Computed values

At the HSE06 level, the Nb_Zr–V_O complex in m-ZrO2 (S = 1/2 center of charge +2 and roughly C1 symmetry, on the O site coordinated by 3 Zr at 2.09 Å on average) shows a spin population summed over all Nb atoms of 0.69 electrons, a spin population summed over all O atoms of 0.22 electrons and a spin population summed over all Zr atoms of 0.09 electrons.